Simulation summary

Q: What does PBEsol on r2SCAN+rVV10 geometries give for free-standing Al2O3(-201) (θ parent phase, C2/m, thickness of 6 cation layers) (Miller indices referred to a 11.8 × 2.9 × 5.6 Å cell, clean surface) (remark: not checked against measurements)?
A: The surface energy (mean of both faces) is 1.29 J/m2, the energy relative to the bulk α (corundum, R-3c) phase is 370.4 meV per cation, the energy of the crystal that it was cut from relative to the bulk α (corundum, R-3c) phase is 94.7 meV per cation and the magnitude of the difference between its faces' vacuum levels is 0.00 eV.

Q: What does r2SCAN + Boltzmann transport give for D022 Al3Hf(112) with 16.4 O atoms per nm², deposited at random and annealed (mean of 2 realizations, slab cross-section 116 Å²) (remark: this method missed its lab check on pure metals)?
A: The diffuseness 1 - p of electron scattering (share of drift momentum lost, 0 if specular) is 0.869, the added resistivity times thickness per surface of a thick film (averaged over current directions) is 23.04 μΩ cm nm, the added resistivity times thickness per surface of a thick film (current along [11-1]) is 26.79 μΩ cm nm and the added resistivity times thickness per surface of a thick film (current along [1-10]) is 19.27 μΩ cm nm.

Task: estimate the RPBE on rescaled r2SCAN geometries result for the bound B–vacancy pair, with the vacancy on the Si site, in orthorhombic nickel monosilicide (NiSi) [Pnma] (boron with 6 Ni and 2 Si in its coordination shell) (remark: not checked against measurements).
Answer: binding energy of interstitial B to the vacancy (positive if they attract, without zero-point energy) 2.16 eV and binding energy of interstitial B to the vacancy (positive if they attract, with zero-point energy from r2SCAN) 2.19 eV

Task: estimate the r2SCAN result for Si (Fd-3m) with C on 0.463% of the Si sites (2.3×10²⁰ cm⁻³) (periodic array of neutral dopants, at the undoped r2SCAN lattice).
Answer: mean linear lattice strain if the cell were freed -0.190 % and linear lattice strain per dopant density -8.29 Å³

Q: What does HSE06 on r2SCAN geometries give for a Zn atom (bonded to 4 O; 3.42 Å from the defect) at an O vacancy holding one H (charge +1; as H on metal; the missing O was bonded to 2 In, 1 Ga and 1 Zn; nearest metals Ga at 2.0 Å, In at 2.3 Å, Zn at 2.3 Å, In at 2.4 Å and Zn at 3.3 Å) in amorphous InGaZnO4 (a-InGaZnO4) (remark: such values missed their lab check; a learned potential made the glass)?
A: The quadrupole coupling C_Q of ⁶⁷Zn is 20.6 MHz.

Q: What does r2SCAN on r2SCAN+rVV10 geometries give for an O atom (in C4H10AlO; bonded to C and Al, and to Ru of the surface) of reacted AlMe2(OiPr) (split into C4H10AlO (on Ru) and CH4 (with H from the slab, with no bond to the surface)) on H/Ru(0001) (1 ML, fcc hollow) (0.99 nm⁻² coverage) (remark: other products may be lower)?
A: The Bader charge of O (ground state) is -1.34 e, the Bader charge of O (with the core hole, counting its charge) is -0.82 e and the adsorbate's gain of Bader electrons with the core hole (which overstates the charge transfer) is 0.45.

Q: What does HSE06 on r2SCAN geometries give for one Al interstitial in phosphorus-doped silica glass with one P per eight Si (charge state q = +1, electron chemical potential at midgap, average over the cells' most stable sites) (remark: not checked against measurements; the glass is a bond-switching model)?
A: The solution energy (against a free Al atom) is -5.25 eV.

Q: What does CCSD(T)//ωB97X-D3(BJ) give for the gas-phase dissociative electron attachment e⁻ + Se(SiMe3)F → Se(SiMe3) + F⁻ (remark: not checked against measurements)?
A: The thermochemical threshold energy at 0 K is -0.02 eV.